| formula | symmetry | system | functional | remark | result | experiment |
|---|---|---|---|---|---|---|
| orthorhombic Sc4S3 (scandium sulfide) | Cmmm, orthorhombic | - | r²SCAN | - | highest mode slope 6.9 cm-1/GPa; highest mode Gruneisen parameter 1.69; least Gruneisen parameter of modes from 50 cm-1 0.6; bulk modulus 92 GPa | - |
| trigonal Cu2BaGeSe4 | P3121, trigonal | - | r2SCAN+rVV10 and r2SCAN | - | electron Frohlich coupling 0.285; electron polaron binding 5.8 meV; electron polaron mass 0.13 m_e; hole Frohlich coupling 0.621; hole polaron binding 13 meV; hole polaron mass 0.66 m_e | - |
| orthorhombic Cs2Se3 (cesium selenide) | Cmc21, orthorhombic | evaluated at temperature T = 300 K | r2SCAN+rVV10 | - | frequency below which heat is carried in 100 nm grains (50%) 24 cm-1; frequency below which heat is carried in 100 nm grains (90%) 48 cm-1 | - |
| rhombohedral ZnMoF6 (zinc molybdenum fluoride) | R-3, rhombohedral | - | r2SCAN+U | - | volume 13.1 Å³ per atom | - |
| CsLaCdTe3 | Cmcm | - | r2SCAN+rVV10 | - | highest phonon frequency 167 cm-1; highest longitudinal phonon frequency at gamma 167 cm-1; mean phonon frequency 87 cm-1; Debye temperature of the mean phonon frequency 167 K; widest phonon gap 0 cm-1; zero point energy 16.2 meV/atom | - |
| monoclinic Ba2Zr3S8 (barium zirconium sulfide) | C2/m, monoclinic | - | r2SCAN+rVV10 | without LO-TO splitting | highest zone-center phonon frequency 352 cm⁻¹ | - |
| monoclinic yttrium ultraphosphate | C2/c, monoclinic | - | r²SCAN | - | highest polar longitudinal frequency 1401 cm-1 | - |
| beta-bismuth(III) arsenate | - | - | r²SCAN | - | percent change of axes for 1 percent of volume (a) 0.26; percent change of axes for 1 percent of volume (c) 0.48 | - |
| chalcopyrite silver gallium diselenide | - | - | r2SCAN+rVV10 and r2SCAN | - | electron Frohlich coupling 0.250; electron polaron binding 6.4 meV; electron polaron mass 0.10 m_e; hole Frohlich coupling 0.514; hole polaron binding 13 meV; mean longitudinal polar phonon 25 meV | - |
| cubic AgGaCr4Se8 (silver gallium chromium selenide) | F-43m, cubic | - | r²SCAN | - | rms displacement along one axis at 298 K (Ag) 0.112 Å; rms displacement along one axis at 298 K (Ga) 0.090 Å; rms displacement along one axis at 298 K (Cr) 0.086 Å; rms displacement along one axis at 298 K (Se) 0.088 Å | - |
| t-zirconium oxide | - | p-type conduction | HSE06+SOC | - | Seebeck coefficient at 900 K (doping 1e+18 per cm³) 904 μV/K; Seebeck coefficient at 900 K (doping 1e+19 per cm³) 706 μV/K; Seebeck coefficient at 900 K (doping 1e+20 per cm³) 507 μV/K; Seebeck coefficient at 900 K (doping 1e+21 per cm³) 311 μV/K | - |
| Li2CrF6 | P21/c | at 300 K | r2SCAN+U | - | lattice thermal conductivity 2.7 W/(m K); isotopically pure lattice thermal conductivity 2.7 W/(m K); lattice thermal conductivity in 100 nm grains 2.5 W/(m K); lattice thermal diffusivity 0.84 mm²/s; isochoric heat capacity 3.25 MJ/(m³ K); heat capacity weighted anharmonic linewidth percent of frequency 6.2 | - |
| rhombohedral Ga4HgP4Se | R3m, rhombohedral | p-type conduction | r2SCAN+SOC | The undoped crystal's own electrons and holes change the coefficient by 10 μV/K or more up to 10¹⁸ per cm³ at 900 K, and the second set's often at heavier doping and lower temperature too. Those values hang on the gap, and on giving electrons and holes the same relaxation time. r2SCAN usually makes a gap too narrow. HSE06 gives these bands a gap of 1.53 eV | highest power factor over relaxation time (with a coefficient of at least 100 microvolt per K, 300 K) 2.5 ×10¹⁰ W/(m K² s); highest power factor over relaxation time (with a coefficient of at least 100 microvolt per K, 600 K) 9.5 ×10¹⁰ W/(m K² s) | - |
| lautite (CuAsS) | Pnma, orthorhombic | - | r2SCAN+SOC | The undoped crystal's own electrons and holes change the coefficient by 10 μV/K or more up to 10¹⁹ per cm³ at 300 K, up to 10²⁰ at 600 K and up to 10²⁰ at 900 K, and the second set's often at heavier doping and lower temperature too. Those values, of which some even have their sign reversed, hang on the overlap, and on giving electrons and holes the same relaxation time. r2SCAN can close a real gap. HSE06 gives these bands a gap of 0.57 eV | undoped conductivity over relaxation time (c, 300 K) 0.81 ×10¹⁸ per Ω m s; undoped conductivity over relaxation time (c, 600 K) 2.5 ×10¹⁸ per Ω m s; undoped conductivity over relaxation time (c, 900 K) 5.0 ×10¹⁸ per Ω m s | - |
| orthorhombic NaCuTiS3 (sodium copper titanium sulfide) | Pnma, orthorhombic | n-type conduction | HSE06+SOC | - | Seebeck coefficient at 600 K (doping 1e+18 per cm³) -680 μV/K; Seebeck coefficient at 600 K (doping 1e+19 per cm³) -483 μV/K; Seebeck coefficient at 600 K (doping 1e+20 per cm³) -284 μV/K; Seebeck coefficient at 600 K (doping 1e+21 per cm³) -92 μV/K | - |
| monoclinic LaP7 (lanthanum phosphide) | P21/c, monoclinic | - | HSE06+SOC | - | undoped Seebeck coefficient (900 K) -363 μV/K | - |
| monoclinic CuInW2O8 (copper indium tungsten oxide) | C2/c, monoclinic | evaluated at temperature T = 300 K | r²SCAN | - | median free path (heat carriers) 19 nm; median speed (heat carriers) 2.3 km/s; median lifetime (heat carriers) 8.6 ps | - |
| orthorhombic BaNiC2 (barium nickel carbide) | Amm2, orthorhombic | - | HSE06+SOC | - | undoped carriers of each sign (600 K) 8.8e+16 per cm³; undoped carriers of each sign (900 K) 2.2e+18 per cm³ | - |
| rhombohedral Ba4LuRe2O12 (barium lutetium rhenium oxide) | R-3m, rhombohedral | - | r²SCAN | - | vibrational free energy (50 K) 54 meV/atom; vibrational free energy (100 K) 51 meV/atom; vibrational free energy (200 K) 37 meV/atom; vibrational free energy (298 K) 15 meV/atom; vibrational free energy (600 K) -92 meV/atom; vibrational free energy (1000 K) -290 meV/atom | - |
| tetragonal gallium(III) arsenide | P42/mnm, tetragonal | evaluated at temperature T = 300 K | r2SCAN+rVV10 | - | lattice thermal conductivity (a) 19 W/(m K); lattice thermal conductivity (b) 19 W/(m K); lattice thermal conductivity (c) 29 W/(m K) | GaAs (F-43m): thermal conductivity = 44 W/(m K), thermal conductivity = 0.46 W/(cm K) (300 K) |
| RbAlF4 | Pmmn | - | r²SCAN | - | highest phonon frequency 788 cm-1; highest longitudinal phonon frequency at gamma 784 cm-1; mean phonon frequency 304 cm-1; Debye temperature of the mean phonon frequency 582 K; widest phonon gap 0 cm-1; zero point energy 56.5 meV/atom | - |
| rhombohedral LiCa3OsO6 (lithium calcium osmium oxide) | R-3c, rhombohedral | - | r²SCAN | - | mean phonon frequency (Li) 291 cm-1; mean phonon frequency (Ca) 219 cm-1; mean phonon frequency (Os) 195 cm-1; mean phonon frequency (O) 401 cm-1 | - |
| black elemental phosphorus | Cmce, orthorhombic | - | r2SCAN+SOC | The undoped crystal's own electrons and holes change the coefficient by 10 μV/K or more up to 10¹⁹ per cm³ at 300 K, up to 10¹⁹ at 600 K and up to 10²⁰ at 900 K, and the second set's often at heavier doping and lower temperature too. Those values, of which some even have their sign reversed, hang on the gap, and on giving electrons and holes the same relaxation time. r2SCAN can close a real gap. HSE06 gives these bands a gap of 0.41 eV | undoped conductivity over relaxation time (a, 300 K) 0.096 ×10¹⁸ per Ω m s; undoped conductivity over relaxation time (a, 600 K) 0.48 ×10¹⁸ per Ω m s; undoped conductivity over relaxation time (a, 900 K) 1.5 ×10¹⁸ per Ω m s; undoped conductivity over relaxation time (b, 300 K) 0.39 ×10¹⁸ per Ω m s; undoped conductivity over relaxation time (b, 600 K) 1.4 ×10¹⁸ per Ω m s; undoped conductivity over relaxation time (b, 900 K) 3.2 ×10¹⁸ per Ω m s | - |
| CsLaZnTe3 | Cmcm | - | r2SCAN+SOC | - | undoped Seebeck coefficient (900 K) -296 μV/K | - |
| Cr2VS4 | C2/m | - | r²SCAN | - | isochoric specific heat at 298 K 0.540 J/(g K) | - |
| tetragonal intermetallic La2RhIn8 | P4/mmm, tetragonal | - | r²SCAN | - | highest mode slope 5.7 cm-1/GPa; highest mode Gruneisen parameter 2.13; least Gruneisen parameter of modes from 50 cm-1 1.1; bulk modulus 64 GPa | - |
| Sb2Se3 | P21/c | - | r2SCAN and r2SCAN+rVV10 | - | electronic permittivity 10.8; ionic permittivity 8.66; refractive index 3.28; birefringence 0.690; reflectance below the gap 0.284; electronic polarisability 26.2 Å³ per formula unit | Sb2Se3 (Sb2S3 type, Pnma): electronic permittivity = 15.1 (single crystal, along c, 300 K, infrared reflectivity); Sb2Se3 (amorphous): refractive index = 3.66 (at 800 nm, ellipsometry) |
| monoclinic Sn3SeS3 | P21/m, monoclinic | n-type conduction | r2SCAN+SOC | The undoped crystal's own electrons and holes change the coefficient by 10 μV/K or more up to 10¹⁹ per cm³ at 300 K, up to 10²⁰ at 600 K and up to 10²⁰ at 900 K, and the second set's often at heavier doping and lower temperature too. Those values, of which some even have their sign reversed, hang on the overlap, and on giving electrons and holes the same relaxation time. r2SCAN can close a real gap. HSE06 gives these bands a gap of 0.20 eV | Seebeck coefficient at 300 K (doping 1e+18 per cm³) 32 μV/K; Seebeck coefficient at 300 K (doping 1e+19 per cm³) -15 μV/K; Seebeck coefficient at 300 K (doping 1e+20 per cm³) -120 μV/K; Seebeck coefficient at 300 K (doping 1e+21 per cm³) -61 μV/K | - |
| tetragonal aluminium antimonide | P42/mnm, tetragonal | p-type conduction | HSE06+SOC | - | Seebeck coefficient at 900 K (doping 1e+18 per cm³) 578 μV/K; Seebeck coefficient at 900 K (doping 1e+19 per cm³) 386 μV/K; Seebeck coefficient at 900 K (doping 1e+20 per cm³) 208 μV/K; Seebeck coefficient at 900 K (doping 1e+21 per cm³) 83 μV/K | - |
| cubic Tl2Mn2O7 (thallium manganese oxide) | Fd-3m, cubic | - | r2SCAN+U | - | volume 11.1 Å³ per atom | - |
| monoclinic Sc2GeO5 | C2/c, monoclinic | evaluated at temperature T = 600 K | r²SCAN | - | frequency below which heat is carried (50%) 67 cm-1; frequency below which heat is carried (90%) 154 cm-1 | - |
| trigonal TaSrSbO6 | P-31c, trigonal | - | r²SCAN | - | rms displacement along one axis (O, 0 K) 5.6 pm; rms displacement along one axis (O, 300 K) 9.4 pm; rms displacement along one axis (Sr, 0 K) 4.3 pm; rms displacement along one axis (Sr, 300 K) 9.9 pm; rms displacement along one axis (Sb, 0 K) 3.1 pm; rms displacement along one axis (Sb, 300 K) 7.2 pm | - |